At the DFT (r2SCAN) level, H6LaRh [R-3m] shows a Debye temperature (elastic) of 445.8 K.
Measurements on CdO (Fm-3m) find a Debye temperature of 255 K (NaCl type, 298 K, diffraction, X-ray Debye-Waller factors). At the vdW-DF2 level, rock-salt cadmium oxide shows a Debye temperature (elastic) of 329.7 K.
According to DFT (PBEsol), AsBaHMg [P4/nmm] has a Debye temperature (elastic) of 284.0 K.
According to DFT (PBEsol), KO2Cl [Cmcm] has a Debye temperature (elastic) of 234.5 K.
Experimentally, Al (Fm-3m) has a Debye temperature of 390 K (fcc, 298 K). At the hybrid DFT (HSE06) level, fcc aluminum shows a Debye temperature (elastic) of 383.8 K.
At the PBEsol+D3 level, BrINa2 [Imma] shows a Debye temperature (elastic) of 196.0 K.
At the DFT (r2SCAN) level, Be3Mg3Se5Te [P3m1] shows a Debye temperature (elastic) of 303.3 K.
At the DFT (r2SCAN) level, FeGe2ScTa [C2/m] (at the lattice parameters of ScZrFeGe2) shows a Debye temperature (elastic) of 348.9 K.
According to BLYP+D3(BJ), AgAl4Au3O8 [R-3m] has a Debye temperature (elastic) of 386.9 K.
According to hybrid DFT (HSE06), BaSrZnLaTe4 [P2/m] has a Debye temperature (elastic) of 157.4 K.
According to DFT (r2SCAN), FeRu5Si4 [P4/mmm] (remark: not the ground state) has a Debye temperature (elastic) of 493.9 K.
According to DFT (PBEsol), AlInTe2 [Pnma] has a Debye temperature (elastic) of 154.6 K.